Computed values

Within PBEsol on HSE06 geometries, an O vacancy (charge +2; 1.3 Å into the amorphous InGaZnO4 from the interface; nearest its centre are In at 2.1 Å, O at 2.6 Å and O at 2.8 Å) in a stack of amorphous SiO$_2$/amorphous InGaZnO$_4$ heterostructure (remark: atoms' shifts narrowly missed their lab check; one small model of the interface; includes a wider rearrangement of the stack; atoms move off their sites) is found to have an initial-state In 3d binding-energy shift caused by the defect (one atom 2.1 Å from the defect's centre) of 1.05 eV, an initial-state O 1s binding-energy shift caused by the defect (one atom 2.6 Å from the defect's centre) of 0.91 eV, an initial-state O 1s binding-energy shift caused by the defect (one atom 2.8 Å from the defect's centre) of 1.26 eV, an initial-state O 1s binding-energy shift caused by the defect (mean over 2 atoms 2.9 Å from the defect's centre) of 0.59 eV, an initial-state O 1s binding-energy shift caused by the defect (one atom 3.0 Å from the defect's centre, the 3rd highest in value of 3 sorts there) of 0.16 eV and an initial-state O 1s binding-energy shift caused by the defect (one atom 3.0 Å from the defect's centre, the 2nd highest in value of 3 sorts there) of 0.43 eV.
An As vacancy (charge +3; 1.9 Å into the In0.5Ga0.5As from the interface; nearest its centre are H at 1.3 Å, In at 2.5 Å and In at 2.9 Å) in a stack of cation-terminated In$_{0.5}$Ga$_{0.5}$As(001) capped with Al$_2$O$_3$ was studied in PBEsol on HSE06 geometries (remark: atoms' shifts narrowly missed their lab check; one small model of the interface; the alloy is an ordered stand-in; includes a wider rearrangement of the stack; a bond of the stack has broken), where its initial-state In 3d binding-energy shift caused by the defect (one atom 2.5 Å from the defect's centre) equals 0.58 eV, its initial-state In 3d binding-energy shift caused by the defect (one atom 2.9 Å from the defect's centre) equals 0.97 eV, its initial-state Ga 2p binding-energy shift caused by the defect (one atom 3.1 Å from the defect's centre) equals 0.73 eV, its initial-state O 1s binding-energy shift caused by the defect (one atom 3.2 Å from the defect's centre) equals 0.74 eV, its initial-state Ga 2p binding-energy shift caused by the defect (one atom 3.3 Å from the defect's centre) equals 0.88 eV and its initial-state O 1s binding-energy shift caused by the defect (one atom 3.6 Å from the defect's centre) equals -0.08 eV.